Calculated properties

Task: estimate the r²SCAN result for RuZrRhScTe2 (P2_1/m, monoclinic).
Answer: cell volume per atom 19.0 Å³ per atom

Q: What does r2SCAN+U give for the (40-1) surface of CuGa3O6 (Cm) (remark: may be polar)?
A: The E_surf is 1.07 J/m².

Task: estimate the HSE result for Hf6CeN9 (R-3, rhombohedral).
Answer: E_g (HSE06) 1.12 eV

Q: What does GGA-PBEsol give for Fe2SmSi2 (I4/mmm, tetragonal)?
A: The cell volume per atom is 14.9 Å³ per atom.